the As–Bi pair (neutral atoms, isolated) (lowest electronic state found, classical scattering, repulsive part of the potential, As projectile on a stationary Bi target, lab-frame energy) was studied in scalar-relativistic r2SCAN (remark: not checked against measurements), where its cross-section for nuclear stopping at an energy of 136 eV equals 271 eV Å², its cross-section for nuclear stopping at an energy of 408 eV equals 526 eV Å², its cross-section for nuclear stopping at an energy of 1359 eV equals 1000 eV Å² and its cross-section for nuclear stopping at an energy of 4076 eV equals 1640 eV Å².

Within scalar-relativistic r2SCAN, the Ag–Sb pair (neutral atoms, isolated) (lowest electronic state found, classical scattering, repulsive part of the potential, Sb projectile on a stationary Ag target, lab-frame energy) (remark: not checked against measurements) is found to have a cross-section for nuclear stopping at an energy of 213 eV of 571 eV Å², a cross-section for nuclear stopping at an energy of 639 eV of 1130 eV Å², a cross-section for nuclear stopping at an energy of 2129 eV of 2100 eV Å² and a cross-section for nuclear stopping at an energy of 6386 eV of 3450 eV Å².

the He–F pair (neutral atoms, isolated) (lowest electronic state found, classical scattering, repulsive part of the potential, F projectile on a stationary He target, lab-frame energy) was studied in scalar-relativistic r2SCAN (remark: not checked against measurements), where its cross-section for nuclear stopping at an energy of 575 eV equals 98.2 eV Å², its cross-section for nuclear stopping at an energy of 1724 eV equals 135 eV Å², its cross-section for nuclear stopping at an energy of 5747 eV equals 150 eV Å² and its cross-section for nuclear stopping at an energy of 17240 eV equals 121 eV Å².

the Cr–Tl pair (neutral atoms, isolated) (lowest electronic state found, classical scattering, repulsive part of the potential, Tl projectile on a stationary Cr target, lab-frame energy) was studied in scalar-relativistic r2SCAN (remark: not checked against measurements), where its cross-section for nuclear stopping at an energy of 493 eV equals 769 eV Å², its cross-section for nuclear stopping at an energy of 1479 eV equals 1410 eV Å², its cross-section for nuclear stopping at an energy of 4931 eV equals 2590 eV Å² and its cross-section for nuclear stopping at an energy of 14792 eV equals 4240 eV Å².

Within scalar-relativistic r2SCAN, an isolated pair of neutral Al and Tc atoms (lowest electronic state found, classical scattering by the repulsive part of the potential, Al striking Tc at rest, by laboratory energy) (remark: not checked against measurements) is found to have a cross-section for nuclear stopping at an energy of 128 eV of 158 eV Å², a cross-section for nuclear stopping at an energy of 383 eV of 282 eV Å², a cross-section for nuclear stopping at an energy of 1276 eV of 459 eV Å² and a cross-section for nuclear stopping at an energy of 3827 eV of 657 eV Å².

an isolated pair of neutral B and In atoms (lowest electronic state found, classical scattering by the repulsive part of the potential, B striking In at rest, by laboratory energy) was studied in scalar-relativistic r2SCAN (remark: not checked against measurements), where its cross-section for nuclear stopping at an energy of 109 eV equals 44.1 eV Å², its cross-section for nuclear stopping at an energy of 328 eV equals 74.5 eV Å², its cross-section for nuclear stopping at an energy of 1094 eV equals 116 eV Å² and its cross-section for nuclear stopping at an energy of 3282 eV equals 147 eV Å².

the Kr–Ta pair (neutral atoms, isolated) (lowest electronic state found, classical scattering, repulsive part of the potential, Kr projectile on a stationary Ta target, lab-frame energy) was studied in scalar-relativistic r2SCAN (remark: not checked against measurements), where its cross-section for nuclear stopping at an energy of 146 eV equals 323 eV Å², its cross-section for nuclear stopping at an energy of 439 eV equals 608 eV Å², its cross-section for nuclear stopping at an energy of 1463 eV equals 1130 eV Å² and its cross-section for nuclear stopping at an energy of 4389 eV equals 1880 eV Å².

the Cr–Os pair (neutral atoms, isolated) (lowest electronic state found, classical scattering, repulsive part of the potential, Os projectile on a stationary Cr target, lab-frame energy) was studied in scalar-relativistic r2SCAN (remark: not checked against measurements), where its cross-section for nuclear stopping at an energy of 466 eV equals 613 eV Å², its cross-section for nuclear stopping at an energy of 1398 eV equals 1230 eV Å², its cross-section for nuclear stopping at an energy of 4659 eV equals 2410 eV Å² and its cross-section for nuclear stopping at an energy of 13976 eV equals 3970 eV Å².

the K–Xe pair (neutral atoms, isolated) (lowest electronic state found, classical scattering, repulsive part of the potential, Xe projectile on a stationary K target, lab-frame energy) was studied in scalar-relativistic r2SCAN (remark: not checked against measurements), where its cross-section for nuclear stopping at an energy of 436 eV equals 824 eV Å², its cross-section for nuclear stopping at an energy of 1307 eV equals 1400 eV Å², its cross-section for nuclear stopping at an energy of 4358 eV equals 2260 eV Å² and its cross-section for nuclear stopping at an energy of 13074 eV equals 3320 eV Å².

the Ag–Te pair (neutral atoms, isolated) (lowest electronic state found, classical scattering, repulsive part of the potential, Te projectile on a stationary Ag target, lab-frame energy) was studied in scalar-relativistic r2SCAN (remark: not checked against measurements), where its cross-section for nuclear stopping at an energy of 218 eV equals 582 eV Å², its cross-section for nuclear stopping at an energy of 655 eV equals 1160 eV Å², its cross-section for nuclear stopping at an energy of 2183 eV equals 2180 eV Å² and its cross-section for nuclear stopping at an energy of 6549 eV equals 3550 eV Å².

Within scalar-relativistic r2SCAN, the Ar–Y pair (neutral atoms, isolated) (lowest electronic state found, classical scattering, repulsive part of the potential, Ar projectile on a stationary Y target, lab-frame energy) (remark: not checked against measurements) is found to have a cross-section for nuclear stopping at an energy of 145 eV of 272 eV Å², a cross-section for nuclear stopping at an energy of 435 eV of 472 eV Å², a cross-section for nuclear stopping at an energy of 1449 eV of 759 eV Å² and a cross-section for nuclear stopping at an energy of 4348 eV of 1090 eV Å².

the H–Ga pair (neutral atoms, isolated) (lowest electronic state found, classical scattering, repulsive part of the potential, Ga projectile on a stationary H target, lab-frame energy) was studied in scalar-relativistic r2SCAN (remark: not checked against measurements), where its cross-section for nuclear stopping at an energy of 7017 eV equals 159 eV Å², its cross-section for nuclear stopping at an energy of 21051 eV equals 212 eV Å², its cross-section for nuclear stopping at an energy of 70170 eV equals 256 eV Å² and its cross-section for nuclear stopping at an energy of 210509 eV equals 238 eV Å².

the V–Ba pair (neutral atoms, isolated) (lowest electronic state found, classical scattering, repulsive part of the potential, V projectile on a stationary Ba target, lab-frame energy) was studied in scalar-relativistic r2SCAN (remark: not checked against measurements), where its cross-section for nuclear stopping at an energy of 137 eV equals 248 eV Å², its cross-section for nuclear stopping at an energy of 411 eV equals 459 eV Å², its cross-section for nuclear stopping at an energy of 1371 eV equals 803 eV Å² and its cross-section for nuclear stopping at an energy of 4113 eV equals 1260 eV Å².

Within scalar-relativistic r2SCAN, the Mn–Ir pair (neutral atoms, isolated) (lowest electronic state found, classical scattering, repulsive part of the potential, Mn projectile on a stationary Ir target, lab-frame energy) (remark: not checked against measurements) is found to have a cross-section for nuclear stopping at an energy of 129 eV of 178 eV Å², a cross-section for nuclear stopping at an energy of 386 eV of 354 eV Å², a cross-section for nuclear stopping at an energy of 1286 eV of 692 eV Å² and a cross-section for nuclear stopping at an energy of 3857 eV of 1150 eV Å².

the He–Tc pair (neutral atoms, isolated) (lowest electronic state found, classical scattering, repulsive part of the potential, He projectile on a stationary Tc target, lab-frame energy) was studied in scalar-relativistic r2SCAN (remark: not checked against measurements), where its cross-section for nuclear stopping at an energy of 104 eV equals 12.2 eV Å², its cross-section for nuclear stopping at an energy of 312 eV equals 18.9 eV Å², its cross-section for nuclear stopping at an energy of 1041 eV equals 25.8 eV Å² and its cross-section for nuclear stopping at an energy of 3123 eV equals 27.0 eV Å².

an isolated pair of neutral Be and Ag atoms (lowest electronic state found, classical scattering by the repulsive part of the potential, Ag striking Be at rest, by laboratory energy) was studied in scalar-relativistic r2SCAN (remark: not checked against measurements), where its cross-section for nuclear stopping at an energy of 1297 eV equals 419 eV Å², its cross-section for nuclear stopping at an energy of 3891 eV equals 699 eV Å², its cross-section for nuclear stopping at an energy of 12969 eV equals 1020 eV Å² and its cross-section for nuclear stopping at an energy of 38907 eV equals 1290 eV Å².

the Cr–I pair (neutral atoms, isolated) (lowest electronic state found, classical scattering, repulsive part of the potential, I projectile on a stationary Cr target, lab-frame energy) was studied in scalar-relativistic r2SCAN (remark: not checked against measurements), where its cross-section for nuclear stopping at an energy of 344 eV equals 666 eV Å², its cross-section for nuclear stopping at an energy of 1032 eV equals 1230 eV Å², its cross-section for nuclear stopping at an energy of 3441 eV equals 2120 eV Å² and its cross-section for nuclear stopping at an energy of 10322 eV equals 3310 eV Å².

the Ne–Se pair (neutral atoms, isolated) (lowest electronic state found, classical scattering, repulsive part of the potential, Se projectile on a stationary Ne target, lab-frame energy) was studied in scalar-relativistic r2SCAN (remark: not checked against measurements), where its cross-section for nuclear stopping at an energy of 491 eV equals 438 eV Å², its cross-section for nuclear stopping at an energy of 1474 eV equals 798 eV Å², its cross-section for nuclear stopping at an energy of 4913 eV equals 1290 eV Å² and its cross-section for nuclear stopping at an energy of 14740 eV equals 1740 eV Å².

Within scalar-relativistic r2SCAN, the Ru–Au pair (neutral atoms, isolated) (lowest electronic state found, classical scattering, repulsive part of the potential, Ru projectile on a stationary Au target, lab-frame energy) (remark: not checked against measurements) is found to have a cross-section for nuclear stopping at an energy of 151 eV of 353 eV Å², a cross-section for nuclear stopping at an energy of 454 eV of 700 eV Å², a cross-section for nuclear stopping at an energy of 1513 eV of 1380 eV Å² and a cross-section for nuclear stopping at an energy of 4539 eV of 2350 eV Å².

Within scalar-relativistic r2SCAN, the Co–Ir pair (neutral atoms, isolated) (lowest electronic state found, classical scattering, repulsive part of the potential, Ir projectile on a stationary Co target, lab-frame energy) (remark: not checked against measurements) is found to have a cross-section for nuclear stopping at an energy of 426 eV of 618 eV Å², a cross-section for nuclear stopping at an energy of 1278 eV of 1230 eV Å², a cross-section for nuclear stopping at an energy of 4262 eV of 2410 eV Å² and a cross-section for nuclear stopping at an energy of 12785 eV of 4080 eV Å².

the Rh–Re pair (neutral atoms, isolated) (lowest electronic state found, classical scattering, repulsive part of the potential, Rh projectile on a stationary Re target, lab-frame energy) was studied in scalar-relativistic r2SCAN (remark: not checked against measurements), where its cross-section for nuclear stopping at an energy of 155 eV equals 341 eV Å², its cross-section for nuclear stopping at an energy of 466 eV equals 700 eV Å², its cross-section for nuclear stopping at an energy of 1553 eV equals 1400 eV Å² and its cross-section for nuclear stopping at an energy of 4658 eV equals 2390 eV Å².

Within scalar-relativistic r2SCAN, the F–Se pair (neutral atoms, isolated) (lowest electronic state found, classical scattering, repulsive part of the potential, Se projectile on a stationary F target, lab-frame energy) (remark: not checked against measurements) is found to have a cross-section for nuclear stopping at an energy of 516 eV of 415 eV Å², a cross-section for nuclear stopping at an energy of 1547 eV of 766 eV Å², a cross-section for nuclear stopping at an energy of 5157 eV of 1210 eV Å² and a cross-section for nuclear stopping at an energy of 15470 eV of 1640 eV Å².

the He–Te pair (neutral atoms, isolated) (lowest electronic state found, classical scattering, repulsive part of the potential, Te projectile on a stationary He target, lab-frame energy) was studied in scalar-relativistic r2SCAN (remark: not checked against measurements), where its cross-section for nuclear stopping at an energy of 3288 eV equals 353 eV Å², its cross-section for nuclear stopping at an energy of 9864 eV equals 534 eV Å², its cross-section for nuclear stopping at an energy of 32879 eV equals 715 eV Å² and its cross-section for nuclear stopping at an energy of 98638 eV equals 800 eV Å².

Within scalar-relativistic r2SCAN, the Tc–Pt pair (neutral atoms, isolated) (lowest electronic state found, classical scattering, repulsive part of the potential, Pt projectile on a stationary Tc target, lab-frame energy) (remark: not checked against measurements) is found to have a cross-section for nuclear stopping at an energy of 299 eV of 658 eV Å², a cross-section for nuclear stopping at an energy of 898 eV of 1340 eV Å², a cross-section for nuclear stopping at an energy of 2993 eV of 2670 eV Å² and a cross-section for nuclear stopping at an energy of 8978 eV of 4520 eV Å².